monoclinic CuGa₂Si₂As₅ (space group C2)
functional: HSE06
mean atomic volume: 21.5 Å3/atom

trigonal LuCuTe₂ (space group P3m1), temperature: 600, bands: hse06, carriers: electrons, doping: 20
functional: AMSET (r2SCAN's bands fitted to HSE06's, with spin-orbit coupling)
relative contribution of polar optical phonons to electron scattering in the pure crystal at 600 K: 91 %
electron POP scattering rate at 600 K (undoped crystal): 120.3 per ps
AMSET n-type Seebeck coefficient S at 10²⁰ cm⁻³ and 600 K: -313 uV/K

BaGa2As2O7 (space group R-3)
functional: HSE06
calculated bandgap energy: 5.46 eV

tetragonal sodium aluminum dioxide (space group I-42d)
functional: r2SCAN
remark: without LO-TO splitting
highest Γ-point phonon frequency: 812 cm^-1